crystal & system & method & remark & combined adsorption energy of the two reactant molecules before reaction (negative = exothermic) [eV] & overall reaction energy, separated reactants to separated products [eV] & reaction energy from the separated reactants to the adsorbed products, before desorption [eV] & energy required to desorb both product molecules into the gas phase [eV] \\
\hline
α-cristobalite SiO$_{2}$(101) with 2.4 -OSi(CH3)3 nm⁻² and 2.4 OH nm⁻² & etch step (*O)Si(CH3)3 + HF(g) + H2O(g) → *OH + H2O(g) + SiF(CH3)3(g) (HF breaking the last Si-O back bond, with H2O as the proton's relay), 1.63 nm² surface cell & ωB97M-V//r²SCAN+rVV10 with a CCSD(T) cluster correction & not checked against measurements & -1.29 & -0.26 & -1.14 & 0.88 \\